{"compound": "gas-phase ion-pair formation e⁻ + dmbd → CH3C(CH2)CCH2⁺ + CH3⁻ + e⁻", "system": "parent molecule: 2,3-dimethyl-1,3-butadiene", "method": "PBE0-D3(BJ)//ωB97X-D3(BJ)", "remark": "not checked against measurements", "thermochemical threshold at 0 K [eV]": 11.13}